First-principles data

r2SCAN meta-GGA run on ScPO4·2H2O (space group P21/c) finished: elastic stiffness C46 = -0.7 GPa